Calculated properties

Calculations on a neutral Te vacancy (site 1 of 4) in Ti2WMoTe8 (P-6m2) (48-atom cell) with MS-PBEl yield a density of states within about 0.4 eV of the Fermi energy of 0.292 states/eV per atom. Calculations on Sn2GeSiO8(100) (Imm2) (9.7 Å film) with hybrid DFT (HSE06) yield a calculated direct band gap of 3.151 eV. With WC, we obtain for a neutral In-on-Sb antisite (site 2 of 5) in In3Al3PSb5 (P3m1) (36-atom cell, from the pure elements) (remark: doubtful) an E_f of 1.85 eV. Calculations on Ge2Si7C (R3m) with DFT-PBEsol yield a lowest q = 0 optical phonon frequency ν_opt (minus sign if imaginary) of 58.72 cm^-1.